Computed values

* Al3Au5PdZr3 [Imm2]: r²SCAN+SOC (remark: doubtful: it includes the strain energy of another functional's geometry) energy of mixing ΔE_mix (reference states: ZrAu2Al and ZrPd2Al, both in space group Fm-3m) -15.38 meV per atom